HSE06 run on sellaite (MgF₂), Cl dopant on a F site (ClF) finished: shortest Cl–F separation, defect charge +2 = 1.62 angstrom, off-centre displacement of the Cl atom at charge +2 = 0.86 angstrom, shortest Cl–Mg separation, defect charge +1 = 2.33 angstrom, off-centre displacement of the Cl atom at charge +1 = 0.09 angstrom
DD-RSH-CAM run on CaF2 (Fm-3m), Cl on F's site finished: shortest Cl–F separation, defect charge +4 = 1.57 angstrom, off-centre displacement of the Cl atom at charge +4 = 1.81 angstrom, shortest Cl–F separation, defect charge +2 = 1.78 angstrom, off-centre displacement of the Cl atom at charge +2 = 0.04 angstrom, shortest Cl–Ca separation, defect charge 0 = 2.59 angstrom, off-centre displacement of the Cl atom at charge 0 = 0.00 angstrom